At the r2SCAN level, Ba2Zn6Sn3 (P-62m, hexagonal) shows a maximum ρλ over the transport axes of 78.6 ×10⁻¹⁶ Ω m².
According to r2SCAN, RhCu (P4/nmm, tetragonal) has a maximum ρλ over the transport axes of 9.95 ×10⁻¹⁶ Ω m².
According to r2SCAN, Ba(AsF6)(BF4) (Pnma, orthorhombic) has an average volume of barium atoms by Bader partitioning of 23.9 Å³, an average volume of boron atoms by Bader partitioning of 1.0 Å³, an average volume of arsenic atoms by Bader partitioning of 5.0 Å³ and an average volume of fluorine atoms by Bader partitioning of 15.9 Å³.
According to r2SCAN+U, PbMn(SO4)2 (P4_32_12, tetragonal) has a mh* along c of 1.6 m_e.
At the r2SCAN level, Ca4PtGe3 (Pmm2) shows an average interband dielectric loss factor ε″ over the 800–2500 nm band of 15.
According to r2SCAN, K2PdTe3O12 (R-3m, rhombohedral) has an average volume of potassium atoms by Bader partitioning of 22.3 Å³, an average volume of palladium atoms by Bader partitioning of 10.9 Å³, an average volume of tellurium atoms by Bader partitioning of 8.5 Å³ and an average volume of oxygen atoms by Bader partitioning of 14.5 Å³.
According to r2SCAN+U, NiRhBO5 (P-1, triclinic) has a saturation magnetisation μ_0M_s of 0.16 T and a degree of spin polarisation at the Fermi energy of 65 %.
According to r2SCAN, Mg8Rh2Bi3 (Cmmm) has a maximum ρλ over the transport axes of 57.9 ×10⁻¹⁶ Ω m².
At the HSE06 level, CeIClF (R3m, rhombohedral) shows a computed band-gap energy of 4.02 eV.
According to r2SCAN+rVV10, Ag2Te2S (C2/m, monoclinic) has a ΔEf of 0.01 eV/atom.
According to r2SCAN+U+rVV10 shifted to the HSE06 gap, HgMnCl6 (R-3m, rhombohedral) has a zero-frequency electronic refractive index of 1.92, an optical permittivity ε_opt of 3.70, an index of refraction n for 589 nm light of 2.52, a Δn(λ → ∞) of 0.031, a birefringence at 589 nm of 0.560 and a direct absorption edge (α = 1 μm⁻¹) of 2.00 eV.
At the r2SCAN level, MoSi (Cmcm) shows a L* (CIELAB colour) of 76, a CIELAB red-green coordinate a* of -4, a CIE 1976 b* coordinate of 6 and a CIELAB chroma of 7.
According to r2SCAN, BaRuV2O8 (P-3, trigonal) has an average electron effective mass of 6.00 m_e.
At the r2SCAN+U level, Ba4CuIr2O9 (P1, triclinic) shows an average volume of barium atoms by Bader partitioning of 23.0 Å³, an average volume of copper atoms by Bader partitioning of 12.2 Å³, an average volume of iridium atoms by Bader partitioning of 11.7 Å³ and an average volume of oxygen atoms by Bader partitioning of 13.1 Å³.
At the r2SCAN level, Sr2Pd3Sn5 (Ibam, orthorhombic) shows an ωp of 3.50 eV, an rms Fermi velocity ⟨v_F²⟩^(1/2) of 5.70 ×10⁵ m/s, a product of resistivity and mean free path of 24.1 ×10⁻¹⁶ Ω m², a lowest Drude plasma frequency of 3.25 eV, a maximum plasma frequency of 3.65 eV and a resistivity × MFP along the best axis of 22.5 ×10⁻¹⁶ Ω m².
According to r2SCAN, CoCrN2 (R3m, rhombohedral) has an absolute value of the nuclear quadrupole coupling constant of chromium of 3.11 MHz and a maximum chromium nuclear quadrupole resonance (NQR) frequency of 1.56 MHz.
According to r2SCAN+U, NiTi2O2(PO4)2 (P21/c) has a m(Ni) of 1.71 Bohr magnetons.
According to r2SCAN shifted to the HSE06 gap, Li3Y2MnS6 (P-1, triclinic) has an index of refraction at 589 nm along a principal axis tilted 57° from a of 2.40, a refractive index (589 nm, 42° from c) of 2.73 and an index of refraction at 32° to the b-axis for a wavelength of 589 nm of 2.90.
According to r2SCAN, W2RhIr9 (P4/mmm, tetragonal) has an interband part of Im ε(ω) at a photon energy of 0.5 eV of 157, an interband part of Im ε(ω) at a photon energy of 0.75 eV of 76, an interband part of Im ε(ω) at a photon energy of 1 eV of 58, an interband part of Im ε(ω) at a photon energy of 1.25 eV of 61, an interband part of Im ε(ω) at a photon energy of 1.5 eV of 55 and an interband part of Im ε(ω) at a photon energy of 2 eV of 42.
According to r2SCAN+rVV10 shifted to the HSE06 gap, Rb4PdAs2S8 (P-1) has an index of refraction at 589 nm along a principal axis tilted 39° from a of 2.10, a refractive index (589 nm, 47° from c) of 2.12 and a refractive index (589 nm, 43° from c) of 2.35.
According to r2SCAN+rVV10, RaSeS2 (P-421m) has an absolute value of the nuclear quadrupole coupling constant of sulfur of 41.0 MHz and a maximum sulfur nuclear quadrupole resonance (NQR) frequency of 20.6 MHz.
At the HSE06 level, BaIrO3 (Cmcm, orthorhombic) shows a computed band-gap energy of 0.79 eV. Experiment gives BaIrO3 (9R, C2/m) an optical gap of 0.15 eV (single crystal, approximate, gap opening below the 180 K magnetic transition).
According to r2SCAN, Sr2LaGa11O20 (Cm, monoclinic) has a Ga 4p orbital occupancy per atom of 0.8, a mean energy of the filled gallium 4p states measured from the valence band edge of -3.16 eV, an O 2p orbital occupancy per atom of 5.0 and a mean energy of the filled oxygen 2p states measured from the valence band edge of -2.05 eV.
At the r2SCAN+U shifted to the HSE06 gap level, Li3NiMn3O8 (P-1, triclinic) shows a refractive index (589 nm, 35° from c) of 2.13, an index of refraction at 56° to the b-axis for a wavelength of 589 nm of 2.37 and an index of refraction at 589 nm along a principal axis tilted 23° from a of 2.42.